Simulation summary

Within DFT-r2SCAN, a (111̄)-oriented Bi₁₁CrF₃₆ surface (C2) (remark: perhaps lowered by a distortion) is found to have a specific surface energy of 0.46 J/m2.
MgCo₂B₂ (I4/mmm) (NM calculation) was studied in DFT-r2SCAN, where its incompressibility equals 193 GPa.
Within DFT-r2SCAN, Mo2BC (Cmcm) is found to have a volumetric mass density of 8.62 g/cc, an energy above the convex hull of competing phases of 62 meV per atom, an E_coh per atom of 6.53 eV/atom and a density of states at the Fermi level of 0.36 per eV per atom. As measured, Mo2BC (Cmcm) has a density of 8.74 g/cm³ (from unit cell).
Co₆H (P3̄m1) was studied in DFT-r2SCAN, where its Wulff-averaged surface energy equals 1.79 J/m2, its Wulff area fraction of the main facet family equals 44.8 %, its equilibrium morphology flatness equals 1.89, its elongation of the Wulff polyhedron equals 1 and its formation energy E_f of 5 nm NPs equals 0.191 eV/atom.
Within DFT-r2SCAN, Zr₆FeGa₂ (P6̄2m) is found to have a V/N of 19.9 Å3/atom.
Pd₂Cu₂H (P4/mmm) was studied in r²SCAN+rVV10 (remark: with most of the surface rearranged), where its elongation of the Wulff polyhedron equals 1.05, its equilibrium morphology flatness equals 1, its Wulff area fraction of the main facet family equals 43 %, its Wulff-averaged surface energy equals 1.67 J/m2, its formation energy E_f of 5 nm NPs equals 0.050 eV/atom and its sphericity of the Wulff shape equals 0.95.
Within r²SCAN+rVV10, Sc6Se2S (P-31m) is found to have a V/N of 21.8 Å3/atom.
Tl₃TaSe₂S₂ (P4̄2₁m) was studied in r²SCAN+rVV10, averaged at 300 K, where its average hole effective mass equals 1.21 m_0.